Calculated properties

| compound | case | functional | remark | quadrupole coupling C_Q of ⁷¹Ga [MHz] |
|---|---|---|---|---|
| am-InGaZnO4 | Ga atom (bonded to 4 O; 2.81 Å from the defect) at an O vacancy holding one H (charge -1; as H on metal; the missing O was bonded to 2 Ga and 1 Zn; nearest metals In at 2.0 Å, In at 2.1 Å, In at 2.4 Å, Ga at 2.8 Å and Ga at 3.5 Å) | HSE06 on r2SCAN geometries | such values missed their lab check; a learned potential made the glass; it may ionize in a larger cell; metals trap two of the electrons, and in HSE06 such forms are almost never as stable as charge +1 | 24.4 |
| amorphous Ga2O3 | Ga atom (bonded to 4 O at 1.83 to 1.86 Å), defect-free, quenched sample 1 | LAK on r2SCAN geometries | such values missed their lab check; a learned potential made the glass | -16.9 |